* CaTa$_2$O$_6$ (calcium metatantalate) (C2/m), (010) facet, 5.7 Å slab: DFT (PBEsol) VBM depth below vacuum 6.4 eV
* D0c Pt$_3$Al, Sb dopant on an Al site, 1 out of 8: hybrid DFT (HSE06) density of electronic states g(E) within roughly 0.4 eV on either side of the Fermi level 0.386 states/eV per atom